Simulation summary

Os incorporated on the Al sublattice in α-alumina (R-3c) (charge +1, spin 1, about C1 symmetry, nucleus: Os with 6 O at 1.94 to 2.02 Å, part of the defect and with the most spin) was studied in HSE (remark: transition-metal guests' couplings missed their lab check; not fully relaxed; much of the isotropic part may be the PAW potential's error; the PAW potential made test molecules' isotropic parts too large; the orbital term is left out, and may be large; the isotropic part lacks core polarization; in a test radical the isotropic part was over 25% off the all-electron value), where its ¹⁸⁹Os isotropic hyperfine coupling constant equals -333 MHz.